Computed values

Crystal & Symmetry & Method & Theoretical bandgap energy [eV] \\
\hline
Ba4PtO6 & R-3c & GW (G₀W₀@r2SCAN) & 3.72 \\